Simulation summary

Calculations on an unsupported 7-cation-layer ZrO₂ (210) slab cleaved from the antipolar Pbca phase (bare slab, Miller indices for a 10.1 × 5.3 × 5.1 Å cell) with r²SCAN+rVV10 (remark: not checked against measurements) yield an average bond length in cation layer 1 from the surface with the higher vacuum level of 2.051 Å, an average bond length in cation layer 2 from the surface with the higher vacuum level of 2.152 Å, an average bond length in cation layer 3 from the surface with the higher vacuum level of 2.151 Å, an average bond length in cation layer 4 from the surface with the higher vacuum level of 2.150 Å, an average bond length in cation layer 5 from the surface with the higher vacuum level of 2.147 Å and an average bond length in cation layer 6 from the surface with the higher vacuum level of 2.146 Å.
Calculations on a free-standing (101) slab of tetragonal (P42/nmc) Hf₀.₅Zr₀.₅O₂ with 5 cation layers (Miller indices referred to a 3.6 × 3.6 × 5.2 Å cell, alternating Hf and Zr planes, 1 O each replaced by 2 F per surface per 45 Å² cell) with r²SCAN+rVV10 (remark: not checked against measurements) yield an average bond length in cation layer 1 from the surface with the higher vacuum level of 2.110 Å, an average bond length in cation layer 2 from the surface with the higher vacuum level of 2.148 Å, an average bond length in cation layer 3 from the surface with the higher vacuum level of 2.151 Å, an average bond length in cation layer 4 from the surface with the higher vacuum level of 2.148 Å and an average bond length in cation layer 5 from the surface with the higher vacuum level of 2.115 Å.
Calculations on a freestanding HfO₂ membrane with (001) faces and 6 cation layers, derived from the centrosymmetric Pbcn polymorph (1 adsorbed H₂O per face per 28 Å² surface unit cell, indices based on a 4.9 × 5.7 × 5.2 Å unit cell) with r²SCAN+rVV10 (remark: not checked against measurements) yield a mean nearest-neighbor cation–anion distance in cation layer 1 from the surface (two-face average) of 2.055 Å, a mean nearest-neighbor cation–anion distance in cation layer 2 from the surface (two-face average) of 2.078 Å and a mean nearest-neighbor cation–anion distance in cation layer 3 from the surface (two-face average) of 2.082 Å.